Simulation summary

w-InN, Cu_In defect
functional: r2SCAN
Bader charge on Cu for defect charge state q = +2: 0.81 e
Bader charge on Cu for defect charge state q = +1: 1.09 e
Bader charge on Cu for defect charge state q = 0: 1.05 e

monoclinic Ga₂O₃, Cu_Ga defect, 4i lattice site, nearest-neighbour shell of 6 O atoms, mean separation 2.00 Å
functional: r2SCAN
Bader charge on Cu for defect charge state q = 0: 1.51 e
Bader charge on Cu for defect charge state q = -1: 1.26 e

rutile TiO₂, Cu_Ti defect
functional: r2SCAN
Bader charge on Cu for defect charge state q = -1: 1.54 e
Bader charge on Cu for defect charge state q = -2: 1.33 e
Bader charge on Cu for defect charge state q = -3: 1.07 e

CuAu-ordered GaAlAs2 [P-4m2], interstitial Cu, an ordered alloy
functional: r2SCAN
Bader charge on Cu for defect charge state q = +1: 0.23 e
Bader charge on Cu for defect charge state q = 0: 0.03 e